Calculated properties

BaAuTeF (P6̄m2) was studied in r2SCAN+rVV10, where its mass density equals 7.69 g/cm³, its decomposition energy ΔE_d (compound minus competing phases) equals 103 meV per atom, its cohesive energy of the solid equals 4.40 eV/atom and its total density of states (TDOS) at E_F equals 0.01 per eV per atom.
Within r2SCAN+U, NiMn₂TeO₆ (R3) is found to have a mass density of 5.74 g/cm³.
MgFe₂TeCl₄ (C2) was studied in r2SCAN+U, where its mass density equals 3.57 g/cm³ and its decomposition energy ΔE_d (compound minus competing phases) equals 62 meV per atom.
Within r2SCAN, LiLaCdAs₂ (P3̄m1) is found to have a mass density of 5.62 g/cm³, a decomposition energy ΔE_d (compound minus competing phases) of 10 meV per atom and a cohesive energy of the solid of 3.55 eV/atom.
LiSrCa2Ag (Amm2) was studied in r2SCAN, where its mass density equals 2.75 g/cm³, its decomposition energy ΔE_d (compound minus competing phases) equals 23 meV per atom, its cohesive energy of the solid equals 2.20 eV/atom and its total density of states (TDOS) at E_F equals 0.88 per eV per atom.
Zn₄Fe₄N₇ (F4̄3m) was studied in r2SCAN, where its mass density equals 5.27 g/cm³, its decomposition energy ΔE_d (compound minus competing phases) equals 141 meV per atom, its cohesive energy of the solid equals 3.82 eV/atom and its total density of states (TDOS) at E_F equals 0.43 per eV per atom.
KLa2Te2 (P4/nmm) was studied in r2SCAN, where its mass density equals 4.44 g/cm³, its decomposition energy ΔE_d (compound minus competing phases) equals 65 meV per atom, its cohesive energy of the solid equals 4.05 eV/atom and its total density of states (TDOS) at E_F equals 0.60 per eV per atom.
Within r2SCAN, BaZn₂(PO₄)₂ (R3̄) is found to have a mass density of 4.81 g/cm³ and a cohesive energy of the solid of 5.14 eV/atom.
Within r2SCAN+rVV10, AgI (P63mc) is found to have a mass density of 6.13 g/cm³, a decomposition energy ΔE_d (compound minus competing phases) of -96 meV per atom and a cohesive energy of the solid of 2.58 eV/atom. In the lab, AgI (cubic) shows a density of 5.67 g/cm³. In the lab, AgI (phase not stated) shows a cohesive energy of 108.3 kcal/mol.
LiOH·2H2O (Ama2) was studied in r2SCAN+rVV10, where its mass density equals 1.44 g/cm³, its decomposition energy ΔE_d (compound minus competing phases) equals 16 meV per atom and its cohesive energy of the solid equals 3.69 eV/atom.
Within r2SCAN, ZnNi(CN)2 (P-4m2) is found to have a mass density of 4.03 g/cm³, a decomposition energy ΔE_d (compound minus competing phases) of 356 meV per atom, a cohesive energy of the solid of 4.91 eV/atom and a total density of states (TDOS) at E_F of 0.11 per eV per atom.
Within rev-vdW-DF2, SnGeTe2 (Pmn21) is found to have a mass density of 6.16 g/cm³, a decomposition energy ΔE_d (compound minus competing phases) of 47 meV per atom and a total density of states (TDOS) at E_F of 0.01 per eV per atom.
Within r2SCAN, K₂WAs₂ (Ibam) is found to have a mass density of 4.51 g/cm³, a decomposition energy ΔE_d (compound minus competing phases) of 56 meV per atom and a cohesive energy of the solid of 3.50 eV/atom.
Ti₂O₃F (Imm2) was studied in r2SCAN, where its mass density equals 3.75 g/cm³, its cohesive energy of the solid equals 6.41 eV/atom and its total density of states (TDOS) at E_F equals 0.43 per eV per atom. As measured, Ti2O3F (rutile, P42/mnm) has a density of 4.26 g/cm³ (X-ray density, X-ray cell).
Within PBE, Mg₄O(SO₄)₃ (P4̄3m) is found to have a mass density of 1.37 g/cm³ and a cohesive energy of the solid of 4.75 eV/atom.
ZnNiCo₃O₈ (Cm) was studied in r2SCAN+U, where its mass density equals 5.48 g/cm³ and its decomposition energy ΔE_d (compound minus competing phases) equals 182 meV per atom.